Computed values

## ordered inverse spinel dizinc stannate (space group P4122, #91), Si-on-Sn substitution
r2SCAN results
remark: this charge state isn't settled
Bader charge of the Si atom in charge state +2: 3.31 e